Simulation summary

Within B2GP-PLYP-D3(BJ)//ωB97X-D3(BJ), gaseous MoCl2Br3⁻ (triplet, anion of: tribromodichloromolybdenum) (remark: the singlet is spin-contaminated, so the true gap is probably about twice this) is found to have a ΔE(triplet → singlet) excluding zero-point energy of 0.36 eV. substitutional Ag on the Ta site in amorphous Ta4N5 (arithmetic mean over sites) was studied in RPBE on r2SCAN geometries (remark: not checked against measurements; a learned potential made the glass; some hops differ from the host atom's; only 1 site gave a value; sites were chosen for an easy hop of the host's atom), where its difference in vacancy-mediated diffusion activation energy from Ta self-diffusion, taken as barrier difference less vacancy binding energy equals 0.39 eV. A vacancy of O next to a vacancy of Zr in HfZrO4 (space group Pc) (an ordered alloy, in its lowest form at each charge) was studied in DD-r2SCAN (remark: not checked against measurements), where its algebraically smallest eigenvalue of P_ij, the elastic dipole tensor, in the -2 charge state with E_F at the valence-band edge (positive if the crystal expands) equals 0.9 eV, its second-largest principal value of the elastic dipole tensor P_ij at q = -2 with the Fermi level at the valence band edge (positive sign for expansion) equals 7.5 eV and its elastic dipole tensor, max. principal value (q = -2, E_F at VBM, > 0 for expansion) equals 15.5 eV. An O atom (bonded to 1 Ga and 2 Zn; 3.72 Å from the defect) at interstitial H (charge +1; as a hydroxyl; nearest metals In at 2.6 Å, In at 2.6 Å, Zn at 2.8 Å, Ga at 3.0 Å and Ga at 3.0 Å) in low-density non-crystalline InGaZnO4 (mass density 5.53 g/cm³) was studied in HSE06 on r2SCAN geometries (remark: such values missed their lab check; a learned potential made the glass), where its ¹⁷O quadrupolar coupling constant C_Q equals 5.52 MHz. Within r2SCAN-D4//ωB97X-D3(BJ), the gas-phase addition WO2Cl2 + SiH4 → WH(O)(SiH3O)Cl2 (remark: not checked against measurements) is found to have an enthalpy barrier at 298 K with respect to the free reactants on the singlet potential energy surface of 58.3 kJ/mol. the reaction TiI* + H* → Ti* + HI* on Si-terminated TiSi(210) (axes b < c < a) was studied in r2SCAN+rVV10//rev-vdW-DF2 (remark: the same calculation in rev-vdW-DF2 missed its lab check; probably too high; no saddle, and the path may rise further), where its proposed-path barrier height with the reactants adsorbed far apart as the zero of energy equals 2.50 eV. Within LAK on r2SCAN geometries, heavily titanium-doped β-Ga2O3 (C2/m) with dopants occupying 4.17% of the gallium sites (1.6×10²¹ atoms/cm³) (r2SCAN cell dimensions of the dopant-free crystal, periodic neutral dopants on 6-coordinate sites with O ligands, local point group m, spin-orbit effects excluded) (remark: not checked against measurements; dopant states pin the Fermi level, so the carrier count is an estimate) is found to have an electron Fermi energy (E_F − E_c) from the unperturbed host band structure at the same carrier concentration of 0.131 eV and a Fermi-level DOS of the undoped crystal in the rigid-band approximation (RBA) at the same electron density n of 3.7e+20 per eV per cm³. The reaction NH2* + HexSH → C6H13S* + NH3 (HexSH = hexanethiol) on amorphous Si3N4 with 4.3 NH2 and 4.3 NH per nm² (1.16 nm² cell) was studied in optB88-vdW//r2SCAN+rVV10 (remark: not checked against measurements; its edge-sharing tetrahedra may be unusually reactive; one patch of a glass that a learned potential made; the gaseous product is hardly bound there; the slab has a lower form), where its reaction energy before product desorption, relative to the separated reactants equals -0.30 eV. Within r2SCAN meta-GGA, cesium oxide (Cs7O) (space group P-6m2) is found to have a length of lattice vector a of 16.641 Å and a lattice constant c of 9.404 Å. Experimentally, it has a = 16.309, c = 9.154 Å (single crystal, 223 K, X-ray diffraction). Within r2SCAN ΔSCF on r2SCAN+rVV10 geometries, a C atom (bonded to 3 H and O) of intact adsorbed MeOH on hydroxylated wurtzite ZnO(0001) with a bridging OH density of 5.6 × 10¹⁴ cm⁻² (surface coverage 0.92 nm⁻²) (remark: the slab has an unscreened polarization field; the slab's own field lowers the top's lines by roughly 0.2 eV against the substrate's; a bond of the surface opens) is found to have a C 1s BE (vs. E_vac of the adsorbate-free surface, one-point calibration to experiment) of 290.26 eV. Within PBEsol on rescaled r2SCAN geometries, a free-standing 1.76 nm thick (111) film of Rh (space group Fm-3m) (8 atomic layers, with 8 O atoms/nm² adsorbed in an ordered layer on the top face) (remark: functionals differ widely on its moments) is found to have a max. site magnetic moment of 0.00 μ_B. Within B2GP-PLYP-D3(BJ)//ωB97X-D3(BJ), the fragmentation of an isolated WOCl4(AsH3) molecule into WOCl4⁻ and AsH3 upon electron attachment (remark: not checked against measurements) is found to have a reaction threshold energy from thermochemistry at 0 K of -2.99 eV.